Computed values

Within PW91, LaCo2Ge (R-3m) is found to have a density of states within about 0.4 eV of the Fermi energy of 0.941 states/eV per atom.

The (1 0 0) surface of GeSiO4 (P-421m, no. 113) (8.5 Å film) was studied in LDA, where its surface energy equals 1.5 J m⁻².

Within PET-MAD-S 1.6 (machine-learned potential), W2NbTaSi8 (P-1, no. 2) is found to have a bulk modulus of 173 GPa.

Within r²SCAN0, the point defect As_Se (site 1 of 4) in Ga2Se2S (P1, no. 1) (25% As) (remark: doubtful) is found to have a total spin moment per cell of 0.036 Bohr magnetons and a maximum atom-resolved spin moment of 0.017 Bohr magnetons.

Within optB88-vdW, Zr substituting for Sc in ScCd3 (P63/mmc) (1 in 6) (remark: doubtful: it includes the strain energy of another functional's geometry) is found to have a substitutional energy of 0.6 eV.

The point defect Sb_S (site 1 of 4) in Mo3WS8 (Pmm2, no. 25) (1 in 16) was studied in r²SCAN+D3(BJ) (remark: doubtful: the moment doesn't fit the electron count, so bands are partly filled on this k-mesh), where its total spin moment per cell equals 0.875 Bohr magnetons and its maximum atom-resolved spin moment equals 0.159 Bohr magnetons.

Pt3Si2 (Cmcm) was studied in WC, where its density of states within about 0.4 eV of the Fermi energy equals 0.327 states/eV per atom.

The point defect C_B (site 2 of 3) in molybdenum diboride (P63/mmc, no. 194) (3.12% C) was studied in PBEsol, where its density of states within about 0.4 eV of the Fermi energy equals 0.300 states/eV per atom.

Within PBE0, MgCa3LiB3N6 (R-3m, no. 166) is found to have a calculated maximum gap around the Fermi energy of 3.939 eV and a calculated energy separation between the highest filled and lowest empty states of 3.939 eV.

A (001) film of Hf3C2N (about 14 Å thick) was studied in LDA (VWN), where its density of states within about 0.2 eV of the Fermi energy equals 0.164 states/eV per atom.

Within PET-OMAD-S+D3(BJ) (machine-learned potential), ScYCl6 (R3, no. 146) is found to have a shear modulus (VRH average) of 8.06 GPa, a Young's modulus E in the Hill approximation of 20.60 GPa, an elastic stiffness c11 of 35.31 GPa, an elastic stiffness c12 of 17.02 GPa, an elastic stiffness c13 of 4.57 GPa and an elastic stiffness c33 of 23.30 GPa.

NbTaLi2O6 (Amm2, no. 38) was studied in PBEsol, where its cell volume per atom equals 14 Å³/atom.